First-principles data

We ran CHGNet 0.3.0 (machine-learned potential) on Pt6NbAl8 (Cm, no. 8) (intermediate defect pair) and found that its pair binding energy (negative = bound) is 0.112 eV.
When Hg7BiO8 (P1, no. 1) (intermediate defect pair) is calculated with r2SCAN+D3(BJ) (remark: doubtful), the pair binding energy (negative = bound) is -0.812 eV.
We ran WC on Li17CoO18 (R3m, no. 160) (distant pair) (remark: doubtful: it includes the strain energy of another functional's geometry) and found that its pair binding energy (negative = bound) is -4.333 eV.
When InSn5Ge6Si4 (P1) (close pair) is calculated with r²SCAN (remark: doubtful: the reference from which the result counts may be unsound), the pair binding energy (negative = bound) is 0.135 eV.